Simulation summary

compound & space group & system & theory & remark & defect formation enthalpy ΔH$_{f}$ [eV] \\
\hline
Mg$_{3}$Zn$_{3}$S$_{2}$Te$_{4}$ & Cm, No. 8 & neutral S monovacancy (next to 1 Mg and 3 Zn), 36-site supercell, all Δμ = 0 relative to the elemental phases & DFT-HSE06 & - & 3.8 \\
Ti6InBi & Amm2 & neutral In-on-Ti antisite (site 4 of 4), 32-atom cell, from the pure elements & DFT-PBEsol & - & 0.3 \\
RbLiCdS2 & C2/m & neutral S vacancy (5-fold site), 30-atom cell, from the pure elements & TM & doubtful: it includes the strain energy of another functional's geometry & 3.1 \\
Bi$_{2}$Sb$_{2}$Se$_{3}$Te$_{3}$ & - & neutral antisite Sb on the Te sublattice (6-fold site) in a sheet, 20-site supercell, all Δμ = 0 relative to the elemental phases & DFT (LDA) & doubtful: it includes the strain energy of another functional's geometry & 1.2 \\